r2SCAN molecular dynamics predicts that one impact of a neutral 50 eV Ar atom on Si(100)-(2×1), with one H on each dimer atom (incident at 75° from the normal, on a line that passes 1.98 Å from H 1.4 Å above the top and 1.01 Å from H 1.4 Å above the top, slab at 0 K, depths below the host's highest atom, negative above it) (remark: one trajectory, not a mean) has a ΔPE at 26 fs of 0.34 eV, a ΔPE at 30.2 fs of 1.08 eV, a ΔPE at 36.2 fs of 2.49 eV, a ΔPE at 74.1 fs of 6.52 eV, a ΔPE at 125.2 fs of 6.97 eV and a ΔPE at 176 fs of 11.73 eV.

r2SCAN molecular dynamics predicts that the recoil ejection of HfCl from the surface of chlorinated m-HfO₂(-111) with 2.3 terminal Cl and 6.9 bridging Cl per nm² (single trajectory, E_recoil = 22.87 eV, HfCl with its bridging ligands kicked collectively along the outward normal, 4 Hf–O + 2 Hf–Cl + 2 Cl–Hf bonds to the surface, Hf depth 2.16 Å below the top atom, cell area 1.31 nm², 0 K) (remark: may be off, as the trajectory didn't conserve energy well) has a ΔPE at 13.06 fs of 1.94 eV, a ΔPE at 23.65 fs of 3.44 eV, a ΔPE at 37.15 fs of 3.76 eV, a ΔPE at 51.36 fs of 5.96 eV, a ΔPE at 65.86 fs of 8.75 eV and a ΔPE at 85.14 fs of 12.20 eV.